[DFT (r2SCAN)] chlorine interstitial (Cl_i) in amorphous InGaZnO4, charge -1, as a chloride ion, with Cl bonded to Ga at 2.47 Å, In at 2.67 Å, Zn at 2.76 Å, In at 2.97 Å (remark: a learned potential made the glass): highest harmonic LVM wavenumber of the defect in a rigid host = 267 cm-1, Bader charge of that Cl = -0.70 e
[DFT (r2SCAN)] chlorine interstitial defect in amorphous In-Ga-Zn oxide of metal composition In:Ga:Zn = 5:1:6, charge -1, as a chloride ion, with Cl bonded to Zn at 2.42 Å, Ga at 2.63 Å, Zn at 2.79 Å, In at 2.84 Å (remark: a learned potential made the glass): highest harmonic LVM wavenumber of the defect in a rigid host = 218 cm-1, Bader charge of that Cl = -0.70 e
[DFT (r2SCAN)] chlorine substituting for oxygen in amorphous indium zinc oxide with In:Zn = 5:1, charge +1, as a chloride ion, with Cl bonded to In at 2.65 Å, In at 2.77 Å, In at 2.81 Å, In at 2.88 Å (remark: a learned potential made the glass): highest harmonic LVM wavenumber of the defect in a rigid host = 249 cm-1, Bader charge of that Cl = -0.69 e
[DFT (r2SCAN)] fluorine substituting for oxygen in amorphous indium zinc oxide with In:Zn = 2:1, +1 charge state, F as fluoride coordinated to three In atoms at 2.19, 2.28 and 2.37 Å (remark: a learned potential made the glass): highest harmonic LVM wavenumber of the defect in a rigid host = 369 cm-1, Bader charge of that F = -0.81 e